According to PBEsol against the same structure relaxed again, NaCdAs in #129 (compare: structure) has an energy in PBEsol above the lower structure in its try's report of 20 meV per atom.
At the PBEsol against the same structure relaxed again level, wurtzite BN (compare: structure) shows an energy in PBEsol above the lower structure in its try's report of -12 meV per atom.
According to PBEsol against the same structure relaxed again, Li3Sb in #225 (compare: structure) has an energy in PBEsol above the lower structure in its try's report of -13 meV per atom.